{"formula": "CdZnS2", "sg": "P63mc", "xc": "HSEsol", "calculated maximum gap around the Fermi energy [eV]": 2.288, "calculated energy gap between occupied and unoccupied states [eV]": 2.288}
{"formula": "khatyrkite (Al2Cu)", "xc": "DFT (PBEsol)", "DOS within ~0.2 eV of E_F [states/eV per atom]": 0.349}